Calculated properties

PBEsol+DMFT predicts that a neutral Cr vacancy in CrMn2Si (space group P4/mmm) (32-atom cell) has a largest lasting moment of a d shell in the paramagnet of 0.771 μB and a largest instantaneous moment of a d shell of 2.093 μB.
PBEsol+DMFT predicts that As substituting for Si (site 1 of 4) in MnFe3Si8 (space group P4/mmm) (6.25% As) has a largest lasting moment of a d shell in the paramagnet of 0.254 μB and a largest instantaneous moment of a d shell of 1.768 μB.
PBEsol+DMFT gives GdCoPbSi2 (space group Fmm2) a largest lasting moment of a d shell in the paramagnet of 0.053 μB, a largest instantaneous moment of a d shell of 1.319 μB and a mass enhancement of the quasiparticles of 1.089.
PBEsol+DMFT predicts that Ru6Ge2Si (space group P-62m) has a largest lasting moment of a d shell in the paramagnet of 0.212 μB, a largest instantaneous moment of a d shell of 1.552 μB and a mass enhancement of the quasiparticles of 1.249.
PBEsol+DMFT gives MoSe8Ti2Zr (space group C2/m, No. 12) a largest lasting moment of a d shell in the paramagnet of 1.188 μB and a largest instantaneous moment of a d shell of 2.103 μB.
PBEsol+DMFT gives CsI3Ni(10-10) (space group P63/mmc, No. 194) (20.5 Å thin film) (remark: not the ground state) a largest lasting moment of a d shell in the paramagnet of 1.884 μB and a largest instantaneous moment of a d shell of 1.918 μB.
PBEsol+DMFT gives CoCu2Ni3(0001) (space group P-3m1, No. 164) (6.1 Å thin film) a largest lasting moment of a d shell in the paramagnet of 1.639 μB and a largest instantaneous moment of a d shell of 1.842 μB.
PBEsol+DMFT gives the (100) surface of Co2Pt (space group Pnma) (5.1 Å film) a largest lasting moment of a d shell in the paramagnet of 1.582 μB, a largest instantaneous moment of a d shell of 1.885 μB and a mass enhancement of the quasiparticles of 4.171.
PBEsol+DMFT gives CoF6MgTl2 (space group Fm-3m, No. 225) a largest lasting moment of a d shell in the paramagnet of 2.931 μB and a largest instantaneous moment of a d shell of 2.943 μB.
PBEsol+DMFT gives corundum-type Ti2O3 (space group R-3c) a largest lasting moment of a d shell in the paramagnet of 0.158 μB, a largest instantaneous moment of a d shell of 1.330 μB and a mass enhancement of the quasiparticles of 1.358.
PBEsol+DMFT predicts that Al3FeSi2Zr3(10-10) (space group P-62m, No. 189) (11.4 Å thin film) has a largest lasting moment of a d shell in the paramagnet of 0.141 μB, a largest instantaneous moment of a d shell of 1.702 μB and a mass enhancement of the quasiparticles of 1.073.
PBEsol+DMFT predicts that In6Ni (space group P4/mmm, No. 123) has a largest lasting moment of a d shell in the paramagnet of 0.051 μB and a largest instantaneous moment of a d shell of 0.947 μB.
PBEsol+DMFT gives the (100) surface of Co3Ga (space group I4/mmm) (3.6 Å film) a largest lasting moment of a d shell in the paramagnet of 1.632 μB and a largest instantaneous moment of a d shell of 1.871 μB.
PBEsol+DMFT gives Ag2Al2Co(11-20) (space group R3m, No. 160) (5.6 Å thin film) a largest lasting moment of a d shell in the paramagnet of 1.451 μB, a largest instantaneous moment of a d shell of 1.780 μB and a mass enhancement of the quasiparticles of 3.958.
PBEsol+DMFT gives cotunnite-type F2Mn(001) (space group Pnma, No. 62) (3.4 Å thin film) (remark: not the ground state) a largest lasting moment of a d shell in the paramagnet of 4.923 μB and a largest instantaneous moment of a d shell of 4.930 μB.
PBEsol+DMFT predicts that a neutral vacancy on the calcium sublattice (9-fold site) in Ca3Cu2Mn2Sb4 (space group P-3m1, No. 164) (periodic cell with 33 atoms) has a largest lasting moment of a d shell in the paramagnet of 3.827 μB and a largest instantaneous moment of a d shell of 3.928 μB.
PBEsol+DMFT predicts that FeMo2Ta3(110) (space group P4/mmm, No. 123) (6.7 Å thin film) has a largest lasting moment of a d shell in the paramagnet of 0.733 μB, a largest instantaneous moment of a d shell of 1.849 μB and a mass enhancement of the quasiparticles of 1.244.
PBEsol+DMFT predicts that F6FeY (space group C2/m, No. 12) has a largest lasting moment of a d shell in the paramagnet of 4.808 μB and a largest instantaneous moment of a d shell of 4.826 μB.
PBEsol+DMFT predicts that sulfur incorporated on the oxygen sublattice (site 2 of 2) in Mg5O6V (space group C2/m, No. 12) (site fraction 1/18) has a largest lasting moment of a d shell in the paramagnet of 2.928 μB and a largest instantaneous moment of a d shell of 2.997 μB.
PBEsol+DMFT predicts that BaNiSi(100) (space group P4/nmm, No. 129) (6.0 Å thin film) has a largest lasting moment of a d shell in the paramagnet of 0.028 μB, a largest instantaneous moment of a d shell of 0.970 μB and a mass enhancement of the quasiparticles of 1.057.
PBEsol+DMFT gives molybdenum incorporated on the scandium sublattice (next to 3 C) in C3OSc8 (space group R-3m, No. 166) (site fraction 1/16) a largest lasting moment of a d shell in the paramagnet of 0.152 μB and a largest instantaneous moment of a d shell of 1.776 μB.
PBEsol+DMFT predicts that neutral hydrogen in an interstitial position in CoFe4NiPd2 (space group P4/mmm, No. 123) (periodic cell with 32 atoms) has a largest lasting moment of a d shell in the paramagnet of 2.378 μB and a largest instantaneous moment of a d shell of 2.672 μB.
PBEsol+DMFT predicts that B2LaMnTi (space group F222, No. 22) has a largest lasting moment of a d shell in the paramagnet of 1.134 μB, a largest instantaneous moment of a d shell of 2.244 μB and a mass enhancement of the quasiparticles of 1.810.
PBEsol+DMFT gives Cr2TaNbC4 (space group R-3m) a largest lasting moment of a d shell in the paramagnet of 1.379 μB, a largest instantaneous moment of a d shell of 2.289 μB and a mass enhancement of the quasiparticles of 3.058.
PBEsol+DMFT predicts that gold incorporated on the silicon sublattice in gupeiite (Fe3Si) (site fraction 1/8) has a largest lasting moment of a d shell in the paramagnet of 2.397 μB and a largest instantaneous moment of a d shell of 2.650 μB.
PBEsol+DMFT gives aluminum incorporated on the cobalt sublattice (site 4 of 4) in Co2Fe2Mn (space group P3m1, No. 156) (dopant: Al, 6.25%) a largest lasting moment of a d shell in the paramagnet of 0.787 μB and a largest instantaneous moment of a d shell of 2.158 μB.
PBEsol+DMFT predicts that Pt substituting for Mn in NaMnSi2O6 (space group C2/c) (1 in 4) has a largest lasting moment of a d shell in the paramagnet of 4.828 μB and a largest instantaneous moment of a d shell of 4.844 μB.
PBEsol+DMFT gives neutral chromium on the titanium site in AgCrS4Ti (space group P2/m, No. 10) (periodic cell with 28 atoms) a largest lasting moment of a d shell in the paramagnet of 3.022 μB and a largest instantaneous moment of a d shell of 3.265 μB.
PBEsol+DMFT gives a neutral vanadium self-interstitial in HfO8SrV2 (space group P-3m1, No. 164) (periodic cell with 36 atoms) a largest lasting moment of a d shell in the paramagnet of 1.917 μB and a largest instantaneous moment of a d shell of 2.122 μB.
PBEsol+DMFT predicts that a neutral vacancy on the iridium sublattice in HfIrMoZr (space group F-43m, No. 216) (periodic cell with 32 atoms) has a largest lasting moment of a d shell in the paramagnet of 0.170 μB and a largest instantaneous moment of a d shell of 1.705 μB.
PBEsol+DMFT gives CrFe4MnPd4Pt2 (space group P-1, No. 2) a largest lasting moment of a d shell in the paramagnet of 3.886 μB and a largest instantaneous moment of a d shell of 4.013 μB.
PBEsol+DMFT gives selenium incorporated on the sulfur sublattice (site 3 of 3) in AlLa3S7Ti (space group P63, No. 173) (site fraction 1/14) a largest lasting moment of a d shell in the paramagnet of 1.465 μB and a largest instantaneous moment of a d shell of 1.908 μB.